Computed values

tin diselenide, 2D form, constrained to the SnS$_{2}$ lattice / PBE0@PBE / E$_{vac}$ − E$_{CBM}$ 4.46 eV
BiSbTe$_{3}$, 2D form / PBE / E$_{vac}$ − E$_{CBM}$ 4.42 eV
Al$_{6}$Te$_{3}$SeS$_{2}$, 2D form / r²SCAN (remark: doubtful) / E$_{vac}$ − E$_{CBM}$ 3.70 eV
In$_{2}$SeS, 2D form / r²SCAN / E$_{vac}$ − E$_{CBM}$ 3.69 eV
PTeAsSe$_{2}$, 2D form / PW91 (remark: doubtful) / E$_{vac}$ − E$_{CBM}$ 4.39 eV
Zr$_{2}$S$_{3}$Se, 2D form / r²SCAN (remark: doubtful) / E$_{vac}$ − E$_{CBM}$ 5.24 eV
MoSSe, 2D form / PBEsol (remark: doubtful) / E$_{vac}$ − E$_{CBM}$ 4.50 eV
AlPN$_{2}$, 2D form, +1.6% in-plane biaxial strain / r²SCAN / E$_{vac}$ − E$_{CBM}$ 4.33 eV
manganese(II) chloride, 2D form / PBE / E$_{vac}$ − E$_{CBM}$ 4.56 eV
MgCaCl$_{4}$, 2D form / PBE+D3(BJ) / E$_{vac}$ − E$_{CBM}$ 3.05 eV
YSnSbS4, sheet, on the lattice of ScSnSbS4 / r²SCAN (remark: doubtful) / E$_{vac}$ − E$_{CBM}$ 4.21 eV
SnI2, sheet / HSE06@PBE / E$_{vac}$ − E$_{CBM}$ 3.51 eV